r²SCAN predicts that polar orthorhombic (Pca21) ZrO2 with Pr on 6.25% of the cation sites and compensating vacancies on 1.56% of the O sites (stress-free, one quasi-random Zr30Pr2O63 cell, uniform polarization reversal with the polar and spacer layers swapping roles) (remark: not checked against measurements) has a ΔEsw (switching barrier) of 33.7 meV per formula unit, an energy of the switched state relative to the initial state, with the dopant sites unchanged of 22.0 meV per formula unit and a Ps along c (ΔP/2) of 43.5 μC/cm2. optB88-vdW on rev-vdW-DF2 geometries predicts that an ordered monolayer of the phosphonic acid C6H7O3P (R-PO(OH)2 → RPO3H* + ½ H2, R = phenyl) on bare CoSi2(111), ending in a Si-Co-Si trilayer (2-molecule cell, 4.1 molecules/nm²) (remark: this kind of calculation missed its lab check; such changes were mostly too negative; noisy by about 0.05 eV; a proton has passed between the heads, so the equation gives their average form; includes a rearrangement of the surface) has a work-function modification Δϕ due to the coating of -2.78 eV. ωB97M-V/SMD//B3LYP-D4 predicts that the aqueous cleavage of the Ta-O bond of TaO(OH)2-OTaO(OH)2 (a cluster model of Ta2O5) by HF (6 further explicit waters, etchant at 1 mol/L, a path on which the metal first binds the new group) (remark: this method missed its lab check; the metal has fewer neighbors than in many solids, so may react far more easily than its film; the metal may hold too few waters; ωB97M-V's barriers on metals are below measured ones; forms with a further bridge, which can be much lower, were left out) has a Δ‡G at 25 °C (greatest increase from the reactants or any preceding local minimum) of 62.6 kJ/mol and a log10(k_Eyring/s⁻¹) per bond at 25 °C with 1 mol/L etchant of 1.8. BEEF-vdW on rev-vdW-DF2 geometries predicts that an ordered monolayer of the carboxylic acid C12H22O2 (R-COOH → RCOO* + ½ H2, R = undec-10-enyl) on clean cobalt (0001) surface (1-molecule cell, 3.81 molecules/nm²) (remark: not checked against measurements) has a per-molecule reaction energy ΔEr (from the uncoated surface and gaseous reactant, ΔEr < 0 favorable) of -1.52 eV and a WF of the uncoated surface of 5.14 eV. r2SCAN on r2SCAN+rVV10 geometries predicts that one Ne atom in amorphous MgSiO3 network (energetically preferred site in one glass model, centered 2.51 Å from the nearest atom of the unperturbed network, closest approach Ne–Mg at 2.49 Å) (remark: not checked against measurements; a learned potential made the glass; bonds of the glass change) has a ΔE_sol (free gas → dissolved state, negative if exothermic) of -0.01 eV. rev-vdW-DF2//r2SCAN+rVV10 predicts that the ligand transfer F* + TiCl4 → Cl* + TiFCl3, which hands Cl to a top Ga atom (originally bonded to 6 F) on GaF3(01-12) (6-fold coordinated site) (cell area 2.01 nm²) (remark: not checked against measurements) has a most strongly bound state energy found, relative to the isolated reactants of -1.63 eV and an E(separated products) − E(most strongly bound state found) of 1.36 eV. HSE06 on r2SCAN geometries predicts that an O atom (bonded to 1 In, 1 Ga and 2 Zn at 1.85 to 2.21 Å) in amorphous In-Ga-Zn oxide (In:Ga:Zn = 1:3:6) (defect-free, quenched sample 8) (remark: such values missed their lab check; a learned potential made the glass) has a ¹⁷O quadrupole coupling C_Q (eQV_zz/h) of 2.53 MHz. HSE06 ΔSCF on r2SCAN+rVV10 geometries predicts that a surface Hf atom (bonded to 6 O, and to F of the adsorbate; 1.2 Å below the adsorbate-free surface's top heavy atom) beside intact adsorbed BF3 on monoclinic HfO2(001) hydroxylated to 7.6 bridged OH groups/nm² (adsorption density 0.95 nm⁻²) (remark: its lab check passed, but had no case like this; its calibration, in a metal, may not carry over; less sure for a transition metal in a compound) has a Hf 4f7/2 core ionization energy (relative to the vacuum level of the surface with no adsorbate, calibrated using one experimental peak) of 21.88 eV. r2SCAN+rVV10 predicts that polar o-ZrO2 with 6.25% of the cations replaced by Eu and 1.56% of the O sites left vacant as compensation (stress-free, one Zr30Eu2O63 SQS, monodomain, 1 = long axis, 3 = polarization direction with fluorite as the nonpolar reference) (remark: not checked against measurements) has a piezoelectric stress constant e33 of -1.20 C/m2, a piezoelectric stress constant e31 of -0.61 C/m2, a piezoelectric stress constant e32 of -1.68 C/m2, a piezoelectric stress constant e15 of -0.02 C/m2 and a piezoelectric stress constant e24 of 0.86 C/m2. RPBE//r2SCAN+rVV10 gives the reaction I(g) → I(surface) on I adsorbed on clean Rh(111), coverage 5.4 nm⁻² (cell area 0.75 nm²) (remark: r2SCAN+rVV10 missed its lab check; r2SCAN+rVV10's magnetism here may be an artefact) a mean ΔE_rxn from zero up to this coverage of -2.46 eV. HSE06-D3(BJ)//r2SCAN+rVV10 predicts that the etch step (*Si)2SiI2 + I(g) → (*Si)SiI3 + *Si• (I• breaking the Si-Si back bond; once the site has reacted with 1 HI) on Si(100)-(2×1):H with one H on each dimer atom (cell area 1.18 nm²) (remark: this method missed its lab check on barriers; a barrierless path may exist; a structure isn't fully relaxed; its electronic state is in doubt; semilocal DFT tends to lower or remove radicals' barriers) has a forward activation barrier starting from the adsorbed reactant of 0.32 eV and a reverse activation energy of 0.47 eV. GGA-PBEsol predicts that an ordered alloy with Cl substituting for 1 of 8 N atoms in titanium(III) nitride in Fm-3m (neutral Ti8N7Cl cell of symmetry Fm-3m, in tension along [100], other stresses relaxed) (remark: not checked against measurements; earlier instabilities weren't tested; the pure host has one before its peak) has an ideal strength in tension (first peak of the true stress vs. strain curve) of 27.7 GPa, an engineering tensile strain at peak stress of 15 % and a relative change in ideal tensile strength (ITS) compared with the undoped material of -16.6 %.